Computed values

compound, symmetry, case, theory, remark, ΔEf [eV per atom]
orthorhombic Ti₂Ir₂SiGe, "Pmn2₁, orthorhombic", -, DFT-PBEsol, -, -0.9
orthorhombic Cd₄MgHgSe₄Te₂, "Pmn2₁, orthorhombic", (2+2) SL, PBEsol+D3, -, -0.5
hexagonal CoMoAs₂, "P6₃/mmc, hexagonal", -, optPBE-vdW, -, -0.2
rhombohedral Ag₂In₂SeSTe₂, "R3m, rhombohedral", (2+2) SL, DFT (LDA), doubtful: it includes the strain energy of another functional's geometry, -0.2
orthorhombic La₂Ni₂Sn₂SiGe, "Amm2, orthorhombic", (1+1) SL, OFR2, doubtful: it includes the strain energy of another functional's geometry, -0.8
orthorhombic TiAg₃, "Pmmn, orthorhombic", -, PET-MAD-S 1.6 (machine-learned potential), -, 0.1
orthorhombic molybdenum diphosphide, "Cmc2₁, orthorhombic", -, r2SCAN+D3(BJ), -, -0.6
Co2AgSn, P4/mmm, -, MS0, doubtful: it includes the strain energy of another functional's geometry, 0.1
trigonal Cu₆InSn, "P-3m1, trigonal", (2+2) SL, DFT-PBEsol, -, 0.0
monoclinic Ti₄CrWAl₂Ga₂, "Pm, monoclinic", (4+4) SL, DFT-PBEsol, -, -0.2
orthorhombic WFe₃, "Cmcm, orthorhombic", -, DFT-PBEsol, -, 0.1
triclinic In₂H₂SeS, "P1, triclinic", (1+1) SL, mBEEF, doubtful: it includes the strain energy of another functional's geometry, -0.4
tetragonal SrMg₂Sn₂, "I4/mmm, tetragonal", -, DFT-PBEsol, -, -0.5
tetragonal Rb₂MnBr₄, "I4/mmm, tetragonal", -, PET-OMat-S (machine-learned potential), not the ground state, -1.5
trigonal ZnPd₃Cu₂, "P-3m1, trigonal", -, MS-B86bl, doubtful: it includes the strain energy of another functional's geometry, -0.3
CaAsH, R3m, -, MACE-MPA-0 (machine-learned potential), -, -0.7
trigonal Ni₂TeS₆, "P-31m, trigonal", -, DFT (r2SCAN), doubtful: it includes the strain energy of another functional's geometry, -0.1
tetragonal MgAlY₆C₂, "P4/mmm, tetragonal", (2+2) SL, DFT (r2SCAN), -, -0.5
monoclinic Ca₂Pd₂Al₂SiGe, "Pm, monoclinic", (1+1) SL, PET-OMat-S (machine-learned potential), -, -0.6
orthorhombic BaCaO₄, "Cmme, orthorhombic", (2+2) SL, DFT-PBEsol, -, -1.9
tetragonal V₂Cu₂AlIn, "P4/nmm, tetragonal", (2+2) SL, DFT (r2SCAN), -, -0.1
tetragonal Y₃PSbAs, "P4/mmm, tetragonal", (1+1) SL, DFT-PBEsol, -, -1.4
cubic BaBiN₃, "Pm-3m, cubic", -, DFT (r2SCAN), -, 0.8
A15 V₃Au, -, -, DFT-PBEsol, -, -0.1